crystal & symmetry & case & theory & remark & substitution energy [eV] \\
\hline
La2Mg17 & No. 194 & substitutional Cd on the Mg site (12-fold site), site fraction 1/34 & PBE & - & -0.39 \\
alpha-strontium disilicide & - & substitutional La on the Sr site, site fraction 1/16 & LDA & doubtful: it includes the strain energy of another functional's geometry & -0.11 \\
Ga & Cmce & Al substituting for Ga, 1 in 32 & MACE-MPA-0 (machine-learned potential) & - & 0.14 \\
B32 ZnLi & - & substitutional Ga on the Zn site, site fraction 1/16 & LDA & - & -0.52 \\
W3TaSe4Te4 & No. 156 & substitutional Br on the Te site (site 2 of 4), site fraction 1/12 & LDA & doubtful: it includes the strain energy of another functional's geometry & 0.36 \\
AlGa3In2N6 & No. 156 & substitutional C on the N site (site 2 of 6), site fraction 1/18 & PBE & - & 3.40 \\
MgCu2-type Pt2Sr & - & substitutional Au on the Pt site, site fraction 1/16 & PBEsol & doubtful: it includes the strain energy of another functional's geometry & 0.43 \\
Mo2WS4Se2 & No. 156 & substitutional As on the Se site (next to 3 Mo), site fraction 1/8 & rev-vdW-DF2 & - & 1.41 \\
Cs2ClBr & No. 123 & substitutional S on the Br site, +1.2% (001) epitaxial strain, dopant fraction 1/8 & PBE+D3(BJ) & doubtful: it includes the strain energy of another functional's geometry & 3.16 \\
GaInSSe & No. 160 & substitutional Zn on the In site, site fraction 1/7 & PBE+D3(BJ) & - & 0.64 \\
B2 AlSc & No. 221 & substitutional Pd on the Al site, site fraction 1/16 & r2SCAN+SOC & doubtful: it includes the strain energy of another functional's geometry & -0.66 \\
MoWS4 & No. 187 & substitutional Bi on the W site, site fraction 1/4 & PET-MAD-S 1.6+D3(BJ) (machine-learned potential) & - & 5.76 \\
Bi2S3 (bismuth sulphide) & - & substitutional Sb on the S site (3-fold site) in a sheet, site fraction 1/18 & PBEsol & - & 1.90 \\
Zn2MgO3 & No. 156 & substitutional Al on the Zn site (site 2 of 4), site fraction 1/12 & PBEsol & - & -2.57 \\
cubic Laves phase Cr2Nb & - & substitutional W on the Cr site, site fraction 1/16 & PBEsol & - & 0.35 \\
Sn4Pb2S3Se3 & No. 6 & substitutional P on the Se site (site 1 of 3), site fraction 1/6 & PBE & doubtful: it includes the strain energy of another functional's geometry & 1.20 \\
Ga13Ge2 & No. 166 & substitutional Cl on the Ga site (next to 2 Ge), site fraction 1/26 & r2SCAN+SOC & doubtful: it includes the strain energy of another functional's geometry & -1.15 \\
Sn3GeO8 & No. 71 & substitutional As on the O site (site 3 of 3), site fraction 1/16 & PBE & doubtful: it includes the strain energy of another functional's geometry & 5.24 \\
Li3BN2 (lithium boronitride) & No. 136 & substitutional Zn on the B site, site fraction 1/4 & PET-OMat-S (machine-learned potential) & - & 4.91 \\
Al3GaZn2O8 & No. 166 & substitutional Cu on the Zn site, site fraction 1/4 & PBEsol & - & 2.67 \\
ZrHfC2 & No. 123 & substitutional Ti on the Zr site, site fraction 1/8 & PET-OMat-S (machine-learned potential) & - & 0.45 \\
ZnMg2O3 & No. 164 & substitutional Au on the Zn site, site fraction 1/4 & PET-OMat-S (machine-learned potential) & - & 4.52 \\
θ-CuAl2 & - & substitutional Cd on the Al site, site fraction 1/16 & LDA & doubtful: it includes the strain energy of another functional's geometry & 0.69 \\
W3S5Se & No. 8 & substitutional Nb on the W site (next to 5 S and 1 Se), site fraction 1/9 & PET-MAD-S 1.6+D3(BJ) (machine-learned potential) & - & -1.15 \\